Calculated properties

cleavage of the Hf–O bond by aqueous F⁻ in the Hf(OH)₃-OHf(OH)₃ cluster model of HfO₂, microsolvated by 6 additional H2O, etchant at 1 M, associative route (new group binds the metal first), not the lowest identified; ωB97M-V/SMD//B3LYP-D4 (remark: this method missed its lab check; the metal has fewer neighbors than in many solids, so may react far more easily than its film; the metal may hold too few waters; ωB97M-V's barriers on metals are below measured ones; forms with a further bridge, which can be much lower, were left out); Gibbs energy of activation at 25 °C taken as the largest increase from the reactants or any preceding minimum: 63.0 kJ/mol
wurtzite ZnO in P6₃mc, sulfur–sodium complex (S_{O}–Na_{Zn}), charge 0, spin 1/2, about C3v symmetry, nucleus: Zn with 4 O at 1.98 Å, 3.15 Å from the atom with the most spin; PBEsol on HSE06 geometries (remark: this charge is never the stable one; not a gapped ground state in this method); ⁶⁷Zn electric quadrupole coupling e²qQ/h: 1.55 MHz; integrated spin magnetization in the atom's Voronoi volume: 0.001 electrons
amorphous Ga-Zn-O with Ga:Zn = 5:1, Ga atom (bonded to 4 O; to 5 O without the defect; 3.66 Å from the defect) at an O vacancy (charge 0; the missing O was bonded to 3 Ga and 1 Zn; nearest metals Ga at 1.4 Å, Ga at 1.8 Å, Zn at 2.6 Å, Ga at 2.8 Å and Ga at 3.5 Å); HSE06 on r2SCAN geometries (remark: such values missed their lab check; a learned potential made the glass; includes a lasting rearrangement of the glass); ⁷¹Ga C_Q: -23.2 MHz
siloxane-bridged (0001) surface of α-quartz SiO₂, initially bare, after substitution of 2 Cl for each of 7.0 O atoms per nm², reaction O(surface) + 2 HCl(g) → 2 Cl(surface) + H2O(g), lateral cell area of 1.44 nm²; RPBE//r2SCAN+rVV10 (remark: not checked against measurements; a rebuilt layer, which a real surface needn't reach); average reaction energy from zero to this coverage: 0.23 eV; mean reaction energy between 4.9 nm⁻² and this coverage: 1.04 eV
TiSi in Pnma, titanium-site cadmium (Cd_{Ti}), chemical potentials bounded by the elemental phases or spontaneous vacancy formation, competing compounds not considered; PBEsol on r2SCAN geometries (remark: not checked against measurements); dissolution energy of Cd from bulk Cd (Ti-rich): 3.80 eV; dissolution energy of Cd from bulk Cd (Si-rich): 2.09 eV
YAl₃N₄ in Cm, yttrium-site lithium (Li_{Y}), ordered phase of the alloy; DD-RSH-CAM; highest stable defect charge state: 2 e; lowest thermodynamically stable charge state: -2 e
a Ga dangling bond (backed by three N) near the interface of HfO2 on GaN(0001), 0.7 Å into the GaN from interface 1, the Ga face, (0001), of GaN against HfO2, total charge 0, reaction: Ga• + H2O → Ga-OH + H; HSE06 (remark: one path at one site in one model; the end was held apart, and is no minimum; the released atom ends up bonded, not free; not checked against measurements); FS energy referenced to the separated reactants, neutral dangling bond and gas-phase H₂O: 0.59 eV
one Ta atom on free-standing monolayer 1H-MoSe2 with a vacancy of one Mo and three of its Se neighbours (cut from the upper face), at the transition state for passing through; r2SCAN+rVV10; z (mid-plane of the sheet = 0): -0.62 Å; net Bader charge of Ta: 1.23 e; Hirshfeld magnetic moment of Ta: 0.23 μ_B; total magnetization: 1 μ_B; shortest Ta–Se interatomic distance: 2.53 Å; shortest Ta–Mo interatomic distance: 2.65 Å
CH₃N(CH₂)CH₃ on Al/Cu-terminated η2-CuAl(001) (axis setting b < c < a); r2SCAN+rVV10//rev-vdW-DF2 (remark: the same calculation in rev-vdW-DF2 missed its lab check); energy of formation from CH₄(g), NH₃(g) and H₂(g): 1.82 eV
amorphous In-Ga-O with In:Ga = 1:2, Ga atom (bonded to 5 O; 2.32 Å from the defect) at an O vacancy with two H 3.5 and 4.1 Å away (charge 0; as two H on metals; the missing O was bonded to 1 In and 2 Ga; the metals nearest to the vacant site are Ga at 2.0 Å, In at 2.0 Å, Ga at 2.3 Å, In at 3.0 Å and In at 3.5 Å); HSE06 on r2SCAN geometries (remark: such values missed their lab check; a learned potential made the glass); ⁷¹Ga C_Q: -21.1 MHz
the aqueous cleavage of the Ge-O bond of GeH(GeH3)2-OH (a cluster model of germanium) by OH⁻, 3 further explicit waters, etchant at 1 mol/L, associative path; LC-ωPBE-D3(BJ)/SMD//B3LYP-D4 (remark: this method missed its lab check); Gibbs energy of activation at 25 °C taken as the largest increase from the reactants or any preceding minimum: 40.3 kJ/mol; log10 of the per-bond transition state theory rate in s⁻¹ at 25 °C in 1 M etchant: 5.7
bare InP(110), surface P atom (bonded to 3 In, and to Si of the adsorbate; 0.4 Å below the adsorbate-free surface's top heavy atom) beside reacted Si2Cl6 (split into Cl5Si2 (on P) and Cl (on In)), coverage 0.68 per nm²; PBEsol ΔSCF on r2SCAN+rVV10 geometries (remark: its lab check passed, but had no case like this; other products may be lower); E_B(P 2p3/2) (adsorbate-free surface E_vac = 0, calibrated to one experimental line): 134.03 eV; phosphorus 2p3/2 core-electron binding energy shift (ΔCEBE) from the same level in the substrate: 0.52 eV